We ran HSE on a complex of a Sc substitutional on Al and a Hf substitutional on Al in AlN (charge -1, spin 1, about Cs symmetry, nucleus: N with 2 Al at 1.80 Å, 1 Hf at 2.05 Å and 1 Sc at 2.15 Å, 2.05 Å from the atom with the most spin) and found that its isotropic ¹⁴N hyperfine coupling a is -1.66 MHz, its axial ¹⁴N hyperfine coupling b (A∥ = a + 2b) is -0.85 MHz, its quadrupole coupling eQVzz/h of ¹⁴N is -0.72 MHz, its field-gradient asymmetry η is 0.64, its net spin on the atom (in its Voronoi cell) is 0.097 electrons and its net s spin on the atom (in its PAW sphere) is -0.001 electrons.